## SrSe$_2$F$_{10}$ (100) (#15), outermost layer F, subsurface F and Se, from the bulk band edges
r2SCAN+rVV10 results
EA: 3.13 eV

## AgCuCdGeSe$_4$ (#82), Nd-on-Cd substitution (Nd$_{\mathrm{Cd}}$)
hybrid DFT (HSE06) results
remark: 4f levels left out
transition level ε(0/+) measured from the VBM: 0.81 eV
transition level ε(0/+) measured down from the CBM: 0.00 eV

## Sc$_2$Se$_2$S (#12), N-on-Se substitution (N$_{\mathrm{Se}}$), defect formation energy minimized over growth conditions
r2SCAN with HSE06 band edges results
formation energy ΔE$_f$ with the Fermi level at the center of the bandgap: 1.50 eV

## pyrite-type RuS2 (Pa-3), (111) surface, ending in 3 S over S
DFT (r2SCAN) results
γ$_{surf}$: 1.80 J/m2

## epsilon-Bi$_2$O$_3$ (100), outermost layer Bi, subsurface O, from the bulk band edges
hybrid DFT (HSE06) results
E$_{vac}$ − E$_{VBM}$: 5.51 eV

## Sr$_2$CuGaO$_3$S (#129), O-on-S antisite (O$_{\mathrm{S}}$), defect formation energy minimized over growth conditions
r2SCAN with HSE06 band edges results
formation energy E$_f$ of the defect with charge 0 for a Fermi level at the top of the valence band: 1.10 eV
formation energy E$_f$ of the defect with charge -1 for a Fermi level at the top of the valence band: 2.74 eV
formation energy E$_f$ of the defect with charge -2 for a Fermi level at the top of the valence band: 4.06 eV

## InGaZnO$_4$ (#10), H–F defect pair (H$_{\mathrm{i}}$–F$_{\mathrm{O}}$), ordered mixed crystal
DFT (r2SCAN) results
E$_b$ ((F$_{\mathrm{O}}$–H$_{\mathrm{i}}$)[2+] from F$_{\mathrm{O}}$[+] + H$_{\mathrm{i}}$[+], positive means attraction): -0.11 eV

## Hf$_2$N$_2$S (#71), C-on-N substitution (C$_{\mathrm{N}}$), defect formation energy minimized over growth conditions
r2SCAN with HSE06 band edges results
formation energy E$_f$ of the defect with charge +3 for a Fermi level at the top of the valence band: 0.28 eV
formation energy E$_f$ of the defect with charge +2 for a Fermi level at the top of the valence band: 1.12 eV
formation energy E$_f$ of the defect with charge +1 for a Fermi level at the top of the valence band: 2.19 eV
formation energy E$_f$ of the defect with charge -1 for a Fermi level at the top of the valence band: 3.02 eV